1. AgCd [P4/mmm]: GGA-PBEsol (remark: doubtful: the cell and its end members may not have kept one structure) mixing energy relative to Cd and Ag in the Fm-3m structure -85.52 meV/atom
2. AgCd7 [Fm-3m]: vdW-DF-C09 (remark: doubtful) mixing energy relative to Cd and Ag in the Fm-3m structure -16.40 meV/atom